r2SCAN run on hexagonal perovskite barium nickelate (11-20) surface, 11.2 Å thick film finished: calculated bandgap = 1.09 eV
HSE06 run on Zn₆Hg₄Cd₂Te₅Se₇ (C2) finished: calculated bandgap = 1.09 eV
r2SCAN run on Hf2TiNbN4 (I-4m2), (100) surface, 11.0 Å film finished: calculated bandgap = 0.00 eV
HSE06 run on In₂AuLa₆ (P-62m) finished: calculated bandgap = 0.00 eV
HSE06+D3(BJ) run on TaSn2S4Se2 (Cm), sheet, 2 layers finished: calculated bandgap = 0.00 eV
HSE06 run on ZnCd2HgTe4 (P-42m) finished: calculated bandgap = 1.17 eV
PBEsol+DMFT run on CoIrTiSi (110) surface (F-43m), 6.3 Å thick film (remark: not the ground state) finished: calculated bandgap = 0.00 eV
HSE06 run on SnHfO₄ (I4₁/amd) finished: calculated bandgap = 4.31 eV
HSE12 run on stannite HgCu₂SiTe₄ (100) surface, 6.1 Å thick film finished: calculated bandgap = 1.48 eV
GAM run on ordered In₀.₅Ga₀.₅F₃ (R-3) finished: calculated bandgap = 4.91 eV
r2SCAN run on ScPd2Cu (I4/mmm), (100) surface, 10.1 Å film finished: calculated bandgap = 0.00 eV
HSE12 run on ordered Cd₀.₅Zn₀.₅Te (Pmc2₁) finished: calculated bandgap = 2.06 eV
HSE06 run on MoV (Pm-3m) finished: calculated bandgap = 0.00 eV
HSE06 run on Fe7Ni3 (C2/m) finished: calculated bandgap = 0.00 eV
LDA run on CuClI (100) surface (P-1), 8.1 Å thick film finished: calculated bandgap = 0.00 eV
TM run on MgLaCu2Al (I-4m2) finished: calculated bandgap = 0.00 eV
HSE06 run on CuAg₇ (Cmmm) finished: calculated bandgap = 0.00 eV
MS1 run on Sn₂ZnHf₆ (P-62m) finished: calculated bandgap = 0.00 eV
HISS run on Ni2Sn (P63/mmc), (11-20) surface, 8.5 Å film finished: calculated bandgap = 0.00 eV
HISS run on ordered Sr₀.₅Ca₂.₅Sn₅ (Amm2) finished: calculated bandgap = 0.00 eV
PBEsol+DMFT run on MnCaOS (100) surface (Cmc2₁), 5.6 Å thick film (remark: not the ground state) finished: calculated bandgap = 2.94 eV
HSE06 run on Co4PdNi (Amm2), (110) surface, 6.4 Å film finished: calculated bandgap = 0.00 eV
HSE06 run on GaB5N6 (P-62m) finished: calculated bandgap = 4.76 eV
HSE06 run on PdCo₄Hf₅ (110) surface (P4/mmm), 8.8 Å thick film finished: calculated bandgap = 0.00 eV
r2SCAN run on Ni₂PdPt₂Fe₂ (001) surface (C2/m), 11.7 Å thick film finished: calculated bandgap = 0.00 eV
HISS run on Ba2ZnAsSb (P21/m), (010) surface, 11.5 Å film finished: calculated bandgap = 1.35 eV
EV93 run on PtSc₆Se₅ (C2/m) finished: calculated bandgap = 0.00 eV
r²SCAN+D3(BJ)-ATM run on ZnInGeAs3 (Cm), (010) surface, 8.2 Å film finished: calculated bandgap = 0.67 eV
HSE06 run on Cd₂HfMg (P4/mmm) finished: calculated bandgap = 0.00 eV
r2SCAN run on PtPdTe4, (110) film, about 12 Å thick (on the ordered crystal's own axes) finished: calculated bandgap = 0.00 eV
LDA run on MgB (11-20) surface (R-3m), 6.2 Å thick film finished: calculated bandgap = 0.00 eV
PBEsol run on Al2BPAs2 (P3m1), (11-20) surface, 9.4 Å film finished: calculated bandgap = 0.51 eV